* rhombohedral PbIF (R-3m, No. 166): r²SCAN+rVV10 ΔEf -1.61 eV per atom
* tetragonal RbNiC2N2Cl (I4/mmm, No. 139): r2SCAN ΔEf -0.46 eV per atom
* rhombohedral PtMnF6 (R-3, No. 148): r²SCAN+U+rVV10 ΔEf -2.11 eV per atom
* triclinic ordered H3O5K0.75Li0.25S (P1, No. 1): r²SCAN+rVV10 ΔEf -1.49 eV per atom
* CsAgAu2S2 (C2/m): r²SCAN+rVV10 ΔEf -0.52 eV per atom
* rhombohedral RbCsO (R-3m, No. 166): vdW-DF3-opt2 ΔEf -1.13 eV per atom
* L12 Fe3Pt (Pm-3m): PBE ΔEf -0.07 eV per atom
* triclinic Hf4Sc2O11 (P1, No. 1): PBE ΔEf -3.42 eV per atom
* hexagonal IrLu3La6 (P6_3/mmc, No. 194): r2SCAN ΔEf -0.20 eV per atom
* monoclinic Fe2Y2B2C (C2/m, No. 12): r2SCAN ΔEf -0.39 eV per atom
* rhombohedral MoNbMn2O6 (R3, No. 146): r²SCAN+U ΔEf -2.36 eV per atom
* monoclinic Yb7Ce2O10 (P2/m, No. 10): r²SCAN+U ΔEf -3.33 eV per atom
* PrCd3As3 (P63/mmc): r2SCAN ΔEf -0.64 eV per atom
* tetragonal TaRbN2 (I-42d, No. 122): r2SCAN ΔEf -1.11 eV per atom
* NaFe2F6 (P312): r²SCAN+U ΔEf -2.68 eV per atom
* Mn2GaS4 (Fd-3m): r2SCAN ΔEf -0.91 eV per atom
* hexagonal Rb2O2 (P-62m, No. 189): r2SCAN ΔEf -1.09 eV per atom; vs measured: Rb2O2 (Immm): formation enthalpy = -472 kJ/mol (298 K)
* monoclinic MoAs4 (C2/c, No. 15): r2SCAN ΔEf -0.09 eV per atom
* hexagonal ErLiS2 (P6_3mc, No. 186): r2SCAN ΔEf -2.11 eV per atom
* tetragonal Os2Ru4Nd3P6 (I4/mmm, No. 139): r2SCAN ΔEf -0.99 eV per atom
* cubic Al3Na4Si3O12Cl (P-43n, No. 218): r2SCAN ΔEf -2.92 eV per atom; vs measured: formation enthalpy = -13458 kJ/mol for Na8Al6Si6O24Cl2 (sodalite, 298.15 K)
* orthorhombic FeMnTlSe3 (C222_1, No. 20): r2SCAN ΔEf -0.59 eV per atom
* monoclinic OsNaTeO6 (P2/c, No. 13): r²SCAN+rVV10 ΔEf -1.29 eV per atom
* CaAgAs (P4/nmm): PBE ΔEf -0.74 eV per atom